Simulation summary

GGA-PBEsol gives In replacing Pt (In_{Pt}) (next to 3 S and 3 Se) in a sheet of VPt₃S₄Se₄ (1 in 9) a net spin moment of the cell of 1.961 μB and a largest spin moment on one atom of 0.792 μB.
LDA predicts that W replacing In (WIn) in copper indium ditelluride (CuInTe₂) (space group I-42d) (10% W) has a net spin moment of the cell of 1.005 μB and a largest spin moment on one atom of 0.664 μB.